Calculated properties

monoclinic indium gallium sulfide (In3GaS4) (No. 6)
functional: r2SCAN+D3(BJ)
average distance from the S site to its 3 nearest neighbors: 2.474 Å